Computed values

HSE06 ΔSCF on r²SCAN geometries run on ordered Hf0.5Zr0.5O2 (space group Pc, monoclinic), (Sr_Hf + W_Hf) complex, polar orthorhombic phase, Hf and Zr in alternate (001) planes, charge 0, atom: W with 7 O at 1.79 to 2.24 Å, part of the defect (remark: such values missed their lab check, which had only other elements) finished: W 4f core-level binding energy shift relative to substitutional W on the Hf site in charge state +2 = -0.35 eV
r²SCAN ΔSCF run on monoclinic HfO2 (space group P21/c), Sr on Hf's site next to W on Hf's site, charge 0, atom: W with 7 O at 1.83 to 2.25 Å, part of the defect (remark: such values missed their lab check, which had only other elements) finished: W 4f core-level binding energy shift relative to substitutional W on the Hf site in charge state +2 = -0.57 eV, initial-state component of the W 4f XPS chemical shift, referenced to tungsten substituting for hafnium in the +2 charge state = -0.63 eV, core-hole screening contribution to the W 4f binding-energy shift with respect to substitutional W_Hf with charge +2 = 0.06 eV
HSE06 ΔSCF on HSE06+D3(BJ) geometries run on non-crystalline HfO2 on top of a single WSe2 monolayer, W atom (bonded to 5 Se at 2.47 to 2.55 Å; 2.6 Å from the defect's centre; 3.0 Å into the monolayer WSe2 from the other interface) at a Se vacancy (charge -2; 1.6 Å into the monolayer WSe2 from the interface) in a stack (remark: atoms' shifts narrowly missed their lab check; one small model of the interface) finished: W 4f CLS vs. the same atom with the defect absent = -1.40 eV